compound & symmetry & method & result & experimental value \\
\hline
Ge$_{5}$Si$_{3}$O$_{16}$ & C2, monoclinic & DFT-r2SCAN & volumetric mass density 3.37 g/cc; E$_{hull}$ (compound itself excluded from the hull) 56 meV/atom; cohesive energy per atom 5.50 eV/atom & - \\
MnScN2 & P4/nmm & DFT-r2SCAN & volumetric mass density 5.11 g/cc; E$_{hull}$ (compound itself excluded from the hull) 29 meV/atom; cohesive energy per atom 5.56 eV/atom; DOS at the Fermi level 0.17 per eV per atom & - \\
Rb$_{2}$Li$_{6}$Ca$_{3}$B$_{24}$F$_{8}$ & P4/mmm, tetragonal & r2SCAN+rVV10 & volumetric mass density 2.77 g/cc; cohesive energy per atom 5.45 eV/atom & - \\
SrVF$_{4}$ & Cmc2$_{1}$, orthorhombic & r2SCAN+U & volumetric mass density 4.15 g/cc; E$_{hull}$ (compound itself excluded from the hull) 37 meV/atom & - \\
BaMgVF$_{6}$ & Cccm, orthorhombic & r2SCAN+U & volumetric mass density 4.11 g/cc; E$_{hull}$ (compound itself excluded from the hull) 21 meV/atom & - \\
ZrTiWS$_{7}$ & P1, triclinic & r2SCAN+rVV10 & volumetric mass density 4.56 g/cc; E$_{hull}$ (compound itself excluded from the hull) 56 meV/atom; cohesive energy per atom 5.33 eV/atom; DOS at the Fermi level 0.05 per eV per atom & - \\
rutile tantalum dioxide & - & DFT-r2SCAN & volumetric mass density 10.06 g/cc; cohesive energy per atom 7.35 eV/atom; DOS at the Fermi level 0.369 per eV per atom & density 10 g/cm³ (tetragonal, 298 K) \\
SrPtF$_{6}$ & R-3m, rhombohedral & DFT-r2SCAN & volumetric mass density 6.19 g/cc; E$_{hull}$ (compound itself excluded from the hull) 9 meV/atom; cohesive energy per atom 4.22 eV/atom & - \\